crystal; case; functional; remark; result
monoclinic ZrO2(-111), hydroxylated (4.5 bridging OH per nm²); "reaction O-H* + Zr(NMe2)4 → O-Zr(NMe2)3* + HNMe2 (Zr(NMe2)4 = tetrakis(dimethylamido)zirconium) at a full inhibitor layer of butanethiol (bound by BuSH + OH* → C4H9S* + H2O; 3.0 per nm²), 1.33 nm² supercell"; r²SCAN+rVV10; "an unconfirmed saddle; other bonds change too"; "Bader net atomic charge of the reacting H at the saddle point 0.58 e; Bader net atomic charge of the reacting Zr at the saddle point 2.36 e; Bader net atomic charge of the reacting N at the saddle point -1.26 e"
amorphous HfO2 surface bearing 6.7 OH groups per nm²; reaction O-H* + Mo(NtBu)2(NMe2)2 → O-Mo(NtBu)(NHtBu)(NMe2)2* (Mo(NtBu)2(NMe2)2 = bis(tert-butylimido)bis(dimethylamido)molybdenum), 2.39 nm² supercell; r²SCAN+rVV10; one patch of a glass that a learned potential made; "Bader net atomic charge of the reacting H at the saddle point 0.56 e; Bader net atomic charge of the reacting Mo at the saddle point 2.35 e; Bader net atomic charge of the reacting N at the saddle point -1.16 e"
amorphous Si3N4 with 4.3 NH2 and 4.3 NH per nm²; reaction N-H* + Y(MeCp)3 → N-Y(MeCp)2* + MeCpH (Y(MeCp)3 = tris(methylcyclopentadienyl)yttrium), 1.16 nm² cell; r²SCAN+rVV10; "one patch of a glass that a learned potential made; the reference surface relaxed to a lower form; the slab has a lower form"; "Bader net atomic charge of the reacting H at the saddle point 0.28 e; Bader net atomic charge of the reacting Y at the saddle point 2.00 e"
amorphous InGaZnO4 with 6.9 OH per nm²; reaction O-H* + Hf(MeCp)2Me(OMe) → O-Hf(MeCp)2Me* + MeOH (Hf(MeCp)2Me(OMe) = methoxo(methyl)bis(methylcyclopentadienyl)hafnium), 1.16 nm² cell; r²SCAN+rVV10; "one patch of a glass that a learned potential made; the slab has a lower form"; "Bader net atomic charge of the reacting H at the saddle point 0.63 e; Bader net atomic charge of the reacting Hf at the saddle point 2.28 e"